Calculated properties

Hf2GeN2I4 (Pm)
functional: r²SCAN
clamped-ion dielectric permittivity ε(∞): 5.91

Cd2PI (I-42d)
functional: r²SCAN
optical dielectric constant calculated with r2SCAN: 6.26